First-principles data

rSCAN gives ZrPd3Hg4 in No. 139 (remark: doubtful: it includes the strain energy of another functional's geometry) an E_f of -0.08 eV atom⁻¹.
Experiment gives BaTiO3 (P4mm) a band gap of 3.2 eV (undoped). HSE06 hybrid DFT gives a Mg_Ba center (site 1 of 2) in BTO in No. 20 (1 in 6) a calculated maximum bandgap in the neighbourhood of the Fermi energy of 4.106 eV and a calculated HOMO-LUMO gap of 4.106 eV.
HSEsol predicts that CaMgAu2 in No. 166 has an average DOS within approximately ±0.2 eV of the Fermi level of 0.391 states/eV per atom and a mean carrier speed at the Fermi energy of 9.000 10⁵ m/s.
r2SCAN meta-GGA gives a Nb_Ag center (5-fold site) in Ag6SiSO8 in No. 141 (1 in 12) (remark: doubtful) a total spin magnetic moment of the cell of 0.320 Bohr magnetons and a largest atomic spin magnetic moment of 0.345 Bohr magnetons.